Calculated properties

| compound | symmetry | case | theory | remark | substitution energy [eV] |
|---|---|---|---|---|---|
| orthorhombic Sc2Pd5Al | Pbam, no. 55 | substitutional Cd impurity at the Pd site (Cd_Pd) (next to 2 Al, 7 Pd and 4 Sc), substituted fraction x = 1/20 | LDA | doubtful: it includes the strain energy of another functional's geometry | 1.90 |
| trigonal ordered CdSe0.5Te0.5 | P3m1, no. 156 | substitutional I impurity at the Te site (I_Te), substituted fraction x = 1/9 | PBEsol | doubtful | 0.22 |
| Mg4Ta3MnN8 | R-3m | P substituting for N (next to 3 Mg and 3 Ta), 1 in 16 | MS1 | doubtful: it includes the strain energy of another functional's geometry | 3.84 |
| body-centered cubic gold | - | substitutional Zr (Zr_Au), substituted fraction x = 1/32 | r²SCAN+D3(BJ)-ATM | doubtful | -1.80 |
| tetragonal Rb2Cu2TiS4 | P42/mcm, no. 132 | substitutional Hg impurity at the Cu site (Hg_Cu), substituted fraction x = 1/8 | MACE-MPA-0 (machine-learned potential) | - | 1.20 |
| tetragonal Sr2Au4Al3Ge | P-4m2, no. 115 | substitutional Ga impurity at the Ge site (Ga_Ge), substituted fraction x = 1/4 | r²SCAN+SOC | doubtful: it includes the strain energy of another functional's geometry | -0.46 |
| cubic Ca4Ir | Pm-3m, no. 221 | substitutional Fe impurity at the Ir site (Fe_Ir), substituted fraction x = 1/8 | r²SCAN | doubtful | 2.17 |
| tetragonal Sr3Ni4Sb4 | I-42m, no. 121 | substitutional La impurity at the Sr site (La_Sr), substituted fraction x = 1/9 | r²SCAN | - | -0.29 |
| monoclinic Tl4SiS4 | Cc, no. 9 | substitutional Cd impurity at the Tl site (Cd_Tl) (site 1 of 4), substituted fraction x = 1/16 | r²SCAN+rVV10 | doubtful: it includes the strain energy of another functional's geometry | 0.99 |
| tetragonal Sr2PdAg | P4/mmm, no. 123 | substitutional La impurity at the Sr site (La_Sr), substituted fraction x = 1/16 | PBEsol | - | -0.30 |
| tetragonal tungsten hemiboride | I4/mcm, no. 140 | substitutional Re impurity at the W site (Re_W), substituted fraction x = 1/16 | PBEsol | - | 0.12 |
| Ti6MnP2 | P31m | V substituting for Ti (12-fold site), 1 in 18 | PET-OMAD-S (machine-learned potential) | - | 0.08 |